Computed values

Within r2SCAN meta-GGA, the Y-Zn-Ga compound Y2Zn2Ga (Cmmm, no. 65) is found to have a 400–700 nm absorption cross section per volume of a sphere in water in the small-particle limit of 17 μm²/μm³ and a 700–1350 nm absorption cross section per volume of a sphere in water in the small-particle limit of 7.8 μm²/μm³.
Within r2SCAN meta-GGA, the Sc-Co-Al compound Sc6CoAl2 (P-62m, no. 189) is found to have a g(E_F) of 0.55 per eV per atom.
Ti3FeAs2 (P-4m2) was studied in r2SCAN meta-GGA (remark: metallic, and in good metals electrons carry most of the heat), where its B/G equals 2.44, its longitudinal wave velocity equals 5.91 km/s, its transverse wave speed c_T equals 3.04 km/s, its average sound velocity equals 3.41 km/s, its T_D equals 410 K and its theoretical minimum κ_L equals 1.1 W/(m K).
Within r2SCAN+rVV10, CsNa4Cu3Cl12 (cesium sodium copper chloride) (Im-3, no. 204) is found to have a formation energy from the elements of -1.4 eV per atom.